1. monoclinic PdNi2Sn4 (space group C2/m): DFT (PBEsol) formation energy per atom -0.4 eV atom⁻¹
2. monoclinic CsRb3Sn4Bi4 (space group Cm): PET-OMat-S+D3(BJ) (machine-learned potential) formation energy per atom -0.3 eV atom⁻¹
3. orthorhombic CsRu2AsP (space group Cmcm): optB88-vdW (remark: doubtful: it includes the strain energy of another functional's geometry) formation energy per atom -0.5 eV atom⁻¹
4. monoclinic Ta3NbSeS11 (space group Pm): rev-vdW-DF2 formation energy per atom -1.0 eV atom⁻¹